| formula | space group | theory | remark | calculated VBM–CBM gap [eV] |
|---|---|---|---|---|
| Y4Mg7Si6 | C2/m | r2SCAN | - | 0.00 |
| Ni4Au2Ge7 | C2/m | r2SCAN | - | 0.00 |
| Er7IrI12 | R-3 | HSE06 | 4f levels left out | 0.72 |
| Fe4Ti2O9 | P-1 | HSE06 | - | 1.49 |
| Ba3SrTc2N6 | P-3m1 | HSE06 | - | 2.52 |
| CoPO4 | Pna21 | HSE06 | - | 3.18 |
| Td-NbIrTe4 | - | HSE06 | - | 0.00 |
| Tl3TmBi2Te6 | C2/m | r2SCAN+rVV10 | 4f levels left out | 0.86 |
| AgTeSe4 | P2/c | HSE06 | - | 0.00 |
| FrCrF4 | P-62m | HSE06 | - | 5.04 |
| Hf2NbFe8Al | R3m | HSE06 | - | 0.00 |
| K2ScHCl6 | C2/m | HSE06 | - | 5.37 |
| CsHgIrF6 | P312 | HSE06 | - | 2.23 |
| NaHgAlCl6 | C2 | HSE06 | - | 4.85 |
| HfI3 | P63/mcm | HSE06 | - | 0.00 |
| Fr5PuO6 | C2/m | HSE06 | - | 3.35 |